First-principles data

cubic Cs$_{3}$Mo$_{12}$O$_{40}$As in I23, no. 197 by r2SCAN+U => magnetic moment 0.00 μB per atom
Lu3YS6 in Fdd2 by HSE06 hybrid DFT => computed band gap 2.59 eV
tetragonal ThCaB$_{4}$C$_{4}$ in P4/mnc, no. 128 by r2SCAN meta-GGA => bulk modulus 177 GPa
orthorhombic HfCdO$_{3}$ in Pnma, no. 62 by an optimally tuned hybrid (PBE-based) => tuned share of exact exchange at short range 24.3 %, spread of the Wannier function that it's tuned on 1.50 Å²
monoclinic CdAg$_{2}$SiTe$_{3}$S in Cm, no. 8 by HSE06+D3 => computed least direct gap 1.39 eV, computed band gap with spin-orbit coupling 1.25 eV, density 5.82 g/cm³, energy above competing phases 68 meV/atom
trigonal Ni$_{3}$CuTe$_{8}$ in P-3m1, no. 164 by r2SCAN+rVV10 => density 7.68 g/cm³, energy above competing phases 14 meV/atom, cohesive energy 3.42 eV/atom, states at Fermi level 0.46 per eV per atom
Gd4IrTe3 in I-43m by r2SCAN+rVV10 => shear modulus 33 GPa, Young's modulus 83 GPa
rhombohedral ZrHf$_{3}$RbN$_{5}$ in R3m, no. 160 by r2SCAN meta-GGA => formation energy -1.66 eV per atom
AlB in Cmcm by r2SCAN meta-GGA => magnetic moment 0.00 μB per atom
triclinic Lu$_{3}$GeV$_{8}$O$_{24}$ in P1, no. 1 by HSE06 hybrid DFT => volume 11.5 Å³ per atom
cubic Ti$_{3}$Mg$_{2}$O$_{8}$ in P4$_{3}$32, no. 212 by r2SCAN, with faces that a learned potential relaxed and DFT didn't => formation energy of a 5 nm particle, from slabs that a learned potential relaxed and DFT didn't -3.123 eV per atom
PdSiSe3 in P4/m, (110) surface, slab: large by the study of adsorption in HSE06+D4 (starting from r2SCAN's structures) => adsorption energy of CO by HSE06+D4 -0.30 eV